DFT results

Ni2MnGa (space group Fm-3m), +1.5% biaxial strain in the (111) plane; PBEsol; net magnetization: 1.0 Bohr magnetons per atom; vs observed: unstrained Ni2MnGa (Fm-3m): saturation moment per atom = 1.05 μB
Ruddlesden-Popper Sr$_2$ZrO$_4$ (space group I4/mmm); r2SCAN (remark: doubtful); effective mass of electrons: 0.54 m0
ilmenite CdSnO$_3$ (space group R-3); LDA (remark: doubtful: it includes the strain energy of another functional's geometry); total energy with respect to the R3m structure: -222.1 meV per atom
monoclinic TaW$_3$S$_2$Se$_6$ (space group Pm), under uniaxial strain of -1.5% in the [001] direction; PBE+D3(BJ); electronic DOS in a window of about ±0.4 eV centered on the Fermi energy: 0.253 states/eV per atom; strain energy: 1.303 meV per atom; stress along the uniaxial loading direction (positive for tension): -1.245 GPa
orthorhombic TaRuSi (space group Ima2), +1% equibiaxial strain in (001); r2SCAN; electronic DOS in a window of about ±0.4 eV centered on the Fermi energy: 0.651 states/eV per atom; strain energy: 3.360 meV per atom; mean biaxial stress (tension positive): 3.747 GPa
cubic CaZrO$_3$; PBEsol; ε$_∞$ (isotropic average): 4.698; orientationally averaged refractive index in the long-wavelength limit: 2.167; birefringence Δn (n$_e$ − n$_o$): 0.000; vs observed: CaZrO3 (orthorhombic perovskite, Pnma): refractive index = 2.06 (at 589 nm, greatest principal value)
trigonal SnGe$_4$Si (space group P3m1), -1.5% equibiaxial strain in (11-20); PBE; theoretical bandgap energy: 0.0 eV
tetragonal Hf$_5$TiN$_6$ (space group P4/mmm); AM05; electronic DOS in a window of about ±0.4 eV centered on the Fermi energy: 0.326 states/eV per atom